{"compound": "gaseous MnC12H17N3, the monomer of Mn2(C7H12N3)2(C5H5)2 (C7H12N3 has SMILES C1CN=C2[N-]CCCN2C1)", "system": "from the crystal with space group P-1, 1 formula unit per primitive cell", "method": "rev-vdW-DF2", "remark": "the crystal's bond lengths may be wrong, to judge by measurements", "dipole moment [D]": 4.49, "lowest harmonic wavenumber [cm-1]": 7}
{"compound": "gaseous Pt(GeH2CH3)(MeCp)(CH3)2", "method": "ωB97X-D3(BJ)", "dipole moment [D]": 2.08}
{"compound": "gaseous WO2(PH2)Cl", "method": "ωB97X-D3(BJ)", "dipole moment [D]": 2.77}
{"compound": "gaseous Zr(NH2)3F", "method": "ωB97X-D3(BJ)", "dipole moment [D]": 2.07}
{"compound": "gaseous Rh(CH2CHCHCH2)Br", "method": "ωB97X-D3(BJ)", "dipole moment [D]": 5.61}
{"compound": "gaseous BH(iPr)2", "system": "name: diisopropylborane", "method": "ωB97M-V without VV10//ωB97X-D3(BJ)", "dipole moment [D]": 0.62}
{"compound": "gaseous Fe(C14H15)(C5Me5) (C14H15 has SMILES Cc1c2c(c(C)[c-]3cccc13)CCC2)", "system": "from the crystal with space group P-1, 2 formula units per primitive cell", "method": "rev-vdW-DF2", "dipole moment [D]": 0.84, "lowest harmonic wavenumber [cm-1]": 13, "mean Fe-C bond length [Å]": 2.044}
{"compound": "gaseous MoH(NHSiH2NHSiH3)Cp2", "method": "ωB97X-D3(BJ)", "dipole moment [D]": 4.22}
{"compound": "gaseous Mo((CH3)3CN)2(SiClF2)Cl", "method": "ωB97X-D3(BJ)", "dipole moment [D]": 5.05}
{"compound": "gaseous Hf(NH2)F3", "method": "ωB97X-D3(BJ)", "dipole moment [D]": 2.46}
{"compound": "gaseous Pr(C13H23)3 (C13H23 has SMILES C=C(C=C([CH2-])C(C)(C)C)C(C)(C)C)", "system": "from the crystal with space group P-1, 2 formula units per primitive cell", "method": "rev-vdW-DF2", "dipole moment [D]": 0.04, "mean Pr-C bond length [Å]": 2.859}